DFT results

| formula | symmetry | system | functional | Sommerfeld coefficient γ (r2SCAN, SOC-corrected where applicable) [mJ/(mol K²)] |
|---|---|---|---|---|
| Y6Al2CH | Fm-3m | spin-orbit: if heavy | r²SCAN with the coupling to phonons | 17.04 |
| Mg₂B₂O | R3̄m | spin-orbit: if heavy | r²SCAN with the coupling to phonons | 2.58 |
| Sc4As3S | Cmmm | - | r²SCAN with the coupling to phonons | 5.26 |
| ZrNbC₂ | P4/mmm | spin-orbit: if heavy | r²SCAN with the coupling to phonons | 4.97 |
| MoRu₃B₈ | Pmm2 | spin-orbit: if heavy | r²SCAN with the coupling to phonons | 8.98 |
| MgAl | Pmma | spin-orbit: if heavy | r²SCAN with the coupling to phonons | 2.40 |
| Rh₂B | P6₃/mmc | spin-orbit: if heavy | r²SCAN with the coupling to phonons | 7.97 |
| V₃N | C222₁ | spin-orbit: if heavy | r²SCAN with the coupling to phonons | 8.11 |
| Sc₃BN | R3̄m | spin-orbit: if heavy | r²SCAN with the coupling to phonons | 10.93 |
| Ca₃Rh₅In | P3̄m1 | spin-orbit: if heavy | r²SCAN with the coupling to phonons | 13.71 |
| Mg₆B₂N | P3̄m1 | spin-orbit: if heavy | r²SCAN with the coupling to phonons | 6.04 |
| Mg4BeB7 | P-6m2 | spin-orbit: if heavy | r²SCAN with the coupling to phonons | 13.91 |
| ZrNb₁₃N | P4/mmm | spin-orbit: if heavy | r²SCAN with the coupling to phonons | 109.39 |
| Mg2TiB6 | P6/mmm | spin-orbit: if heavy | r²SCAN with the coupling to phonons | 5.54 |
| MgCu₃H | Pm3̄m | spin-orbit: if heavy | r²SCAN with the coupling to phonons | 6.96 |
| Sr3LaSi8 | P-4m2 | spin-orbit: if heavy | r²SCAN with the coupling to phonons | 11.59 |